Simulation summary

compound  symmetry  case  functional  E$_{vac}$ − E$_{CBM}$ [eV]
strontium lanthanum gallium oxide (SrLaGaO$_{4}$)  I4mm, No. 107  (100) face, 3.8 Å film  PBEsol  1.79